Task: estimate the r2SCAN result for PuOs$_{2}$Si$_{2}$ (space group I4/mmm, No. 139).
Answer: electronic density of states near the Fermi level (within about 0.2 eV) 0.760 states/eV per atom, spin polarisation in the vicinity of the Fermi level 19.56 % and largest single-site spin moment (m$_{max}$) 4.956 μ_B

Task: estimate the HSE06 result for the Al$_{5}$NAs$_{4}$(010) surface (space group Cm, No. 8) (d$_{slab}$ = 3.8 Å).
Answer: calculated band gap 2.8 eV

Q: What does rev-vdW-DF2 give for neutral v$_{\mathrm{Au}}$ (9-fold site) in SrMg$_{6}$Au$_{4}$ (space group P$\bar{6}$m2, No. 187) (33 atoms per supercell, pure elements as reference) (remark: doubtful: it includes the strain energy of another functional's geometry)?
A: The defect formation energy is 2.2 eV.

Q: What does PBEsol give for the Au$_{3}$Sn$_{2}$Ge$_{2}$(001) surface (space group C2/m, No. 12) (d$_{slab}$ = 12.5 Å)?
A: The workfunction is 4.5 eV.

Task: estimate the PBEsol result for Al$_{\mathrm{Cu}}$ (site 2 of 2) in enargite-type Cu$_{3}$SbS$_{4}$ (site fraction 1/12).
Answer: electronic density of states near the Fermi level (within about 0.4 eV) 0.406 states/eV per atom

Q: What does HSE06 give for GeSi2 (space group P21/m)?
A: The lattice parameter a is 5.505 Å, the lattice constant b is 3.901 Å, the unit-cell parameter c is 11.71 Å, the volumetric mass density is 3.403 g/cm3, the average nearest-neighbour interatomic distance is 2.371 Å and the cell angle beta (conventional cell) is 90.00 deg.

Q: What does HISS give for MgPt5P (space group P4/mmm)?
A: The electronic density of states near the Fermi level (within about 0.4 eV) is 0.276 states/eV per atom.

Task: estimate the HSE06 result for ordered Zn$_{0.5}$Hg$_{0.5}$Se (space group Cm, No. 8).
Answer: formation energy per atom -0.6 eV per atom

Task: estimate the rMS-RPBEl result for the InGa$_{4}$As$_{2}$Sb$_{3}$(11$\bar{2}$0) surface (space group R3m, No. 160) (d$_{slab}$ = 8.5 Å).
Answer: electron affinity 3.7 eV

Task: estimate the r2SCAN result for the Y$_{2}$ZnAl(110) surface (space group P4/mmm, No. 123) (d$_{slab}$ = 7.5 Å).
Answer: average nearest-neighbour interatomic distance 3.058 Å, separation of the film's two opposite outermost atomic planes 5.010 Å and shortest interatomic distance 2.998 Å

Task: estimate the LDA result for SnHgS$_{2}$ (space group P$\bar{3}$m1, No. 164) (remark: doubtful: the gap is so narrow that the bands may be inverted).
Answer: harmonic average of the effective mass of holes over crystal directions 0.511 m_0

Q: What does PBEsol give for the TiTaMnIr(110) surface (space group F$\bar{4}$3m, No. 216) (d$_{slab}$ = 8.7 Å) (remark: doubtful)?
A: The spin polarisation in the vicinity of the Fermi level is -9.26 % and the largest single-site spin moment (m$_{max}$) is 0.234 μ_B.

Q: What does LDA give for neutral v$_{\mathrm{Sc}}$ in Ba$_{3}$Sc$_{2}$WO$_{9}$ (space group P$\bar{3}$m1, No. 164) (30 atoms/cell)?
A: The cell spin magnetic moment is 2.941 μ_B and the largest single-site spin moment (m$_{max}$) is 0.751 μ_B.

Q: What does PBEsol give for the MgHfPtPd(110) surface (space group F$\bar{4}$3m, No. 216) (d$_{slab}$ = 9.1 Å) (remark: doubtful)?
A: The electronic density of states near the Fermi level (within about 0.2 eV) is 0.630 states/eV per atom.

Q: What does PET-MAD-S 1.6 (machine-learned potential) give for the NbCu$_{2}$(11$\bar{2}$0) surface (space group P6/mmm, No. 191) (d$_{slab}$ = 10.6 Å)?
A: The surface energy γ is 2.3 J m-2.

Task: estimate the r2SCAN result for the Mg$_{3}$Y$_{4}$Ru$_{2}$(110) surface (space group P2/m, No. 10) (d$_{slab}$ = 13.6 Å).
Answer: average nearest-neighbour interatomic distance 2.730 Å, separation of the film's two opposite outermost atomic planes 12.89 Å and shortest interatomic distance 2.434 Å

Q: What does r2SCAN give for neutral v$_{\mathrm{Mo}}$ (next to 8 Mo) in TaMo$_{2}$ (space group P$\bar{3}$m1, No. 164) (molybdenum-rich, 36 atoms/cell)?
A: The defect formation energy is 4.8 eV.

Q: What does BEEF-vdW give for the Nb$_{2}$Pd(101) surface (space group I4/mcm, No. 140) (d$_{slab}$ = 7.9 Å)?
A: The electronic density of states near the Fermi level (within about 0.2 eV) is 1.145 states/eV per atom.

Q: What does r2SCAN give for neutral C$_{\mathrm{Si}}$ (next to 3 C and 1 Ge) in Si$_{4}$C$_{3}$Ge (space group Pm, No. 6) (32 atoms per supercell, pure elements as reference) (remark: doubtful: a reported test of magnetic order or of stability may not show what is said of it)?
A: The defect formation energy is 2.5 eV.

Q: What does PBEsol give for Co$_{3}$Ag$_{2}$PdSb$_{6}$ (space group R$\bar{3}$, No. 148)?
A: The electronic density of states near the Fermi level (within about 0.4 eV) is 0.636 states/eV per atom, the maximum zone-centre vibrational frequency of the computational cell is 223.4 cm-1 and the E$_{mix}$ (ref. CoPdSb$_{2}$ and CoAgSb$_{2}$, both P$\bar{3}$m1) is 6.886 meV atom⁻¹.

Task: estimate the r2SCAN result for Li$_{\mathrm{Cd}}$ in Ca$_{5}$Cu$_{2}$Cd (space group Fmmm, No. 69) (site fraction 1/4).
Answer: electronic density of states near the Fermi level (within about 0.4 eV) 0.668 states/eV per atom

Q: What does AM05 give for a neutral Ir vacancy in Ca4Ir (space group Pm-3m) (40-atom cell)?
A: The electronic density of states near the Fermi level (within about 0.4 eV) is 0.707 states/eV per atom.

Task: estimate the LDA result for Sr$_{2}$Bi$_{2}$O$_{5}$ (space group Pnma, No. 62).
Answer: calculated largest energy gap near the Fermi level 2.278 eV and calculated HOMO-LUMO energy gap ΔE$_{HL}$ 2.278 eV

Task: estimate the PET-OMat-S (machine-learned potential) result for Mo$_{2}$As$_{2}$P (space group Cm, No. 8).
Answer: VRH shear modulus G 69.22 GPa, Hill-averaged Young's modulus 170.6 GPa, maximum zone-centre vibrational frequency of the computational cell 377.8 cm-1, E$_{mix}$ (ref. Mo$_{2}$P$_{3}$ and Mo$_{2}$As$_{3}$, both C2/m) 7.464 meV atom⁻¹, ν$_{VRH}$ 0.232 and longitudinal sound velocity v$_{l}$ (polycrystalline) 5.223 km/s